First-principles data

Calculations on the reaction cyclo[C(CHC)CHCHCHCH]* → cyclo[C(CHC)CCHCHCH]* + H* on Ru(0001) with RPBE//rev-vdW-DF2 (remark: not checked against measurements) yield a ΔrE for separately adsorbed species of 0.64 eV.
Calculations on SiBrN(CH3)2_ads → SiN(CH3)2_ads + Br_ads on silicon-terminated NbSi2(10-12) with rev-vdW-DF2 (remark: not checked against measurements) yield a ΔrE for separately adsorbed species of -0.36 eV.